First-principles data

Cd₄OS₃ [I4̄2m, tetragonal] by derived from HSE06 and from an estimate of the branch point (r2SCAN+rVV10) -> shifted CNL position E_CNL − E_C 0.21 eV
tetragonal germanium dioxide (110) with an orthorhombic yttrium fluoride (010) overlayer by r2SCAN+rVV10 with HSE06 band edges -> band offset VBM(YF₃) − VBM(GeO₂) -2.63 eV, band offset CBM(YF₃) − CBM(GeO₂) 3.94 eV
tetragonal zirconia(001) with an orthorhombic strontium carbonate (101) overlayer by r2SCAN+rVV10 with HSE06 band edges -> band offset VBM(SrCO₃) − VBM(ZrO₂) 0.500 eV, band offset CBM(SrCO₃) − CBM(ZrO₂) 1.21 eV
monoclinic neodymium diselenide (100) with a hexagonal molybdenum ditelluride (0001) overlayer by r2SCAN+rVV10 with HSE06 band edges (remark: 4f levels left out) -> band offset VBM(MoTe₂) − VBM(NdSe₂) 0.269 eV, band offset CBM(MoTe₂) − CBM(NdSe₂) 1.03 eV